Calculated properties

- gas-phase reaction Mo(CO)5 + Si(OH)(NH2)3 → MoH(OSi(NH2)3)(CO)5, second reactant: a molecular model of a silanol on nitride; surface modeled: silicon nitride: r2SCAN-D4//ωB97X-D3(BJ) (remark: not checked against measurements; the pair has a much lower bound form, so the molecule may stay on the site instead; the product's new H bridges the metal and a ligand's carbon) H(products) − H(reactants) at 298 K 24.9 kJ/mol
- gas-phase reaction Al(CH3)3 + SiH3NHSiH3 → Al(N(SiH3)2)(CH3)2 + CH4, second reactant: a molecular model of an imide bridge; surface modeled: silicon nitride: r2SCAN-D4//ωB97X-D3(BJ) (remark: not checked against measurements) H(products) − H(reactants) at 298 K -119.4 kJ/mol
- gas-phase reaction Hf(MeCp)2(CH3)2 + Si(NH2)4 → Hf(NHSi(NH2)3)(MeCp)(CH3)2 + MeCpH, second reactant: a molecular model of an amino group; surface modeled: silicon nitride; MeCpH: 1-methylcyclopentadiene: r2SCAN-D4//ωB97X-D3(BJ) (remark: not checked against measurements; the new group bends back onto the metal, which a surface may not allow) H(products) − H(reactants) at 298 K 36.6 kJ/mol
- gas-phase reaction NH3 + SiF(OSiH3)3 → HF + Si(NH2)(OSiH3)3, second reactant: a molecular model of a fluoride; surface modeled: silica: ωB97M-V//ωB97X-D3(BJ) (remark: not checked against measurements) H(products) − H(reactants) at 298 K 81.4 kJ/mol, ΔGr at 1 bar and 100 °C 79.1 kJ/mol, ΔGr at 1 bar and 200 °C 78.2 kJ/mol, ΔGr at 1 bar and 300 °C 77.1 kJ/mol, ΔGr at 1 bar and 400 °C 75.8 kJ/mol
- the gas-phase reaction Se(OMe)2 + NH3 → Se(NH2)(OMe) + MeOH: PBE0-D3(BJ) (remark: not checked against measurements) molar enthalpy of reaction, Δ_rH_m, at 298 K -9.5 kJ/mol, reaction entropy at 298 K and 1 bar 20 J/(mol K)
- gas-phase reaction InEt2(hmds) + H2O → InEt2(OH) + SiMe3(NHSiMe3), hmds: bis(trimethylsilyl)amido: ωB97M(2)//PBE0-D3(BJ) (remark: not checked against measurements) molar enthalpy of reaction, Δ_rH_m, at 298 K 0.5 kJ/mol
- gas-phase reaction Al(CH3CH(CH3)O)(CH3)2 + cyclo[CH2SiH2CH2SiH2] → Al(CH2SiH2CH2SiH2OCH(CH3)2)(CH3)2, second reactant: a molecular model of a carbosilane ring of two Si; surface modeled: a low-k organosilicate: PBE0-D3(BJ)//ωB97X-D3(BJ) (remark: not checked against measurements; the new group bends back onto the metal, which a surface may not allow; the bond is only partly broken in the product) H(products) − H(reactants) at 298 K -125.7 kJ/mol
- gas-phase reaction SnH3(NMe2) → SnH2 + HNMe2: PBE0-D3(BJ) (remark: not checked against measurements) molar enthalpy of reaction, Δ_rH_m, at 298 K 67.1 kJ/mol, reaction entropy at 298 K and 1 bar 151 J/(mol K)
- gas-phase reaction Si(CH3)3(OCH3) + Si(O)(OSiH3)3 → Si(CH2)(CH3)2(OCH3) + Si(OH)(OSiH3)3, second reactant: a molecular model of a non-bridging oxygen, which is an Si-O radical; surface modeled: silica: PW6B95-D3(BJ)//ωB97X-D3(BJ) (remark: not checked against measurements) H(products) − H(reactants) at 298 K -78.8 kJ/mol
- the gas-phase reaction Ru(EtCp)2 → Ru(EtCp) + EtCp: ωB97M-V//PBE0-D3(BJ) (remark: not checked against measurements; unsure, as CCSD(T) disagrees) 298 K enthalpy of reaction 577.3 kJ/mol
- gas-phase reaction SiCl3N(C(CH3)(NCH(CH3)2))(CH(CH3)2) → SiCl3N(C(CH3)(NCHCH3))(CH(CH3)2) + CH3: CCSD(T)//PBE0-D3(BJ) (remark: not checked against measurements) 298 K enthalpy of reaction 324.8 kJ/mol
- exchange reaction NbBr₅(g) + SiH₂Cl₂(g) → NbBr₄Cl(g) + SiH₂BrCl(g): PBE0-D3(BJ)//ωB97X-D3(BJ) (remark: not checked against measurements) H(products) − H(reactants) at 298 K 5.3 kJ/mol
- gas-phase reaction Mn(EtCp)2 + H2O → Mn(EtCp)(OH) + EtCpH: ωB97M(2)//PBE0-D3(BJ) (remark: not checked against measurements; the functionals disagree widely; far from the other functionals; a ground state's spin is unsure) molar enthalpy of reaction, Δ_rH_m, at 298 K 153.5 kJ/mol
- gas-phase reaction Si(iPr)4 → SiH(iPr)3 + propene: r2SCAN-D4//PBE0-D3(BJ) (remark: not checked against measurements) molar enthalpy of reaction, Δ_rH_m, at 298 K 103.4 kJ/mol
- gas-phase reaction RuCpEt(CO)2 + H2O → RuCp(OH)(CO)2 + C2H6: ωB97M(2)//PBE0-D3(BJ) (remark: not checked against measurements) molar enthalpy of reaction, Δ_rH_m, at 298 K 26.6 kJ/mol
- gas-phase protolysis CuCl + (CH3)2NNH2 → Cu(CH3N(CH3)NH) + HCl: r2SCAN-D4//ωB97X-D3(BJ) (remark: the same calculation in ωB97M-V missed its lab check on transition metals' reaction enthalpies) H(products) − H(reactants) at 298 K 80.6 kJ/mol
- gas-phase reaction RhCl(cod) + NH3 → Rh(NH2)(cod) + HCl, cod: 1,5-cyclooctadiene: r2SCAN-D4//PBE0-D3(BJ) (remark: not checked against measurements) molar enthalpy of reaction, Δ_rH_m, at 298 K 126.6 kJ/mol
- the gas-phase reaction Zr(N(CH3)2)4 + cyclo[NHSiH2NHSiH2] → Zr(cyclo[NSiH2NHSiH2])(N(CH3)2)3 + HN(CH3)2, second reactant: a molecular model of a silazane ring of two Si; surface modeled: silicon nitride: r2SCAN-D4//ωB97X-D3(BJ) (remark: not checked against measurements; a structure keeps a stray imaginary mode) H(products) − H(reactants) at 298 K -29.6 kJ/mol
- gas-phase reaction Al(C2H5)2(EtCp) → Al(EtCp) + CH3CH2CH2CH3: ωB97M-V//PBE0-D3(BJ) (remark: not checked against measurements) 298 K enthalpy of reaction 18.8 kJ/mol
- the gas-phase reaction CH3C(O)CHO → OCHCO + CH3: ωB97M(2)//PBE0-D3(BJ) (remark: not checked against measurements) 298 K enthalpy of reaction 351.2 kJ/mol
- gas-phase reaction Ga(acac)3 + HF → GaF(acac)2 + Hacac, acac: acetylacetonato: ωB97M(2)//PBE0-D3(BJ) (remark: not checked against measurements) molar enthalpy of reaction, Δ_rH_m, at 298 K 22.5 kJ/mol
- gas-phase reaction Si(CH3)3(N(CH3)2) → Si(CH3)3(NCH3) + CH3: ωB97M-V//PBE0-D3(BJ) 298 K enthalpy of reaction 351.7 kJ/mol
- gas-phase reaction Te(NHMe)2 → TeH(NHMe) + HN=CH2: ωB97M-V//PBE0-D3(BJ) (remark: not checked against measurements) molar enthalpy of reaction, Δ_rH_m, at 298 K 80.9 kJ/mol, Gibbs free energy of reaction at 298 K and 1 bar 31 kJ/mol, Gibbs free energy of reaction at 500 K and 1 bar -3 kJ/mol, Gibbs free energy of reaction at 700 K and 1 bar -37 kJ/mol
- gas-phase reaction ZrCp(NMe2)3 → ZrCpH(NMe2)2 + MeN=CH2: ωB97M(2)//PBE0-D3(BJ) (remark: not checked against measurements) molar enthalpy of reaction, Δ_rH_m, at 298 K 179.6 kJ/mol
- gas-phase reaction RuHCl2 → RuCl + HCl: PBE0-D3(BJ) (remark: not checked against measurements; spin-orbit coupling is treated only roughly) molar enthalpy of reaction, Δ_rH_m, at 298 K 205.7 kJ/mol, reaction entropy at 298 K and 1 bar 119 J/(mol K)
- gas-phase reaction CH3C(CH3)NC(CH3)O → CH3C(CH3)NH + CH2CO: r2SCAN-D4//PBE0-D3(BJ) (remark: not checked against measurements) 298 K enthalpy of reaction 123.0 kJ/mol
- gas-phase reaction Mo((CH3)3CN)2(N(CH3)2)2 → Mo((CH3)3CN)2(N(CH3)2) + N(CH3)2: RPBE//PBE0-D3(BJ) (remark: not checked against measurements) 298 K enthalpy of reaction 257.5 kJ/mol
- gas-phase reaction MoHI2 → MoI + HI: PBE0-D3(BJ) (remark: not checked against measurements) molar enthalpy of reaction, Δ_rH_m, at 298 K 186.6 kJ/mol, reaction entropy at 298 K and 1 bar 118 J/(mol K)
- insertion reaction Ga(CH₃)₃ + SiH₂ → Ga(SiH₂CH₃)(CH₃)₂ in the gas phase: CCSD(T)//ωB97X-D3(BJ) H(products) − H(reactants) at 298 K -237.2 kJ/mol
- gas-phase reaction Si(nPr)Cl3 + H2O → SiCl3(OH) + C3H8: r2SCAN-D4//PBE0-D3(BJ) molar enthalpy of reaction, Δ_rH_m, at 298 K -91.1 kJ/mol
- gas-phase reaction Al(CH2CHCH2)Cl2 → AlHCl2 + CH2CCH2: ωB97M-V//PBE0-D3(BJ) (remark: not checked against measurements) 298 K enthalpy of reaction 166.4 kJ/mol
- the gas-phase reaction Al(N(CH3)2)2(acac) → Al(N(CH3)2)(acac) + N(CH3)2, acac: acetylacetonate: rev-vdW-DF2//PBE0-D3(BJ) (remark: not checked against measurements) 298 K enthalpy of reaction 349.4 kJ/mol